1. beta-Si3N4, +3.6% uniaxial strain along [1-100], other dimensions held: r²SCAN directionally averaged hole effective mass (harmonic mean) 1.091 mₑ, strain energy 17.96 meV atom⁻¹, applied uniaxial stress (σ > 0 for tension) 15.35 GPa
2. trigonal MoWS3Se (space group P3m1): PBE+D3(BJ) calculated band gap 0.59 eV
3. GaAlN2 (space group Pm): GGA-PBE minimum nearest-neighbour distance for Ga 1.954 angstrom
4. ZrSSe, freestanding sheet: vdW-DF-C09 (remark: doubtful: it includes the strain energy of another functional's geometry) E_form -1.52 eV/atom